Calculated properties

Compound & Symmetry & Method & Remark & E_f [eV/atom] \\
\hline
tetragonal Al2YLaO6 & #121 & LDA & doubtful: it includes the strain energy of another functional's geometry & -3.69 \\
hexagonal FeMgGe & #189 & PBEsol & - & -0.11 \\
ZrTiSi2 & Pmn21 & PBEsol & - & -0.92 \\
Ti2NbTaSi4 & Pmmm & PET-OMat-S (machine-learned potential) & - & -0.39 \\